With r²SCAN+rVV10, we obtain for a parallel bilayer of InSe with its upper layer shifted 1/6 of the cell's long diagonal from AbbA AbbA stacking (under a vertical pressure of 8 GPa, sites lettered from the bottom, anions in capitals, AbbA BccB is at 1/3) (remark: not checked against measurements) an energy (enthalpy) relative to AbbA BccB stacking of 260.76 meV per unit cell, an interlayer separation measured between the facing planes of atoms of 2.621 Å and a dipole potential step (upper vacuum relative to lower vacuum) of 25.2 mV.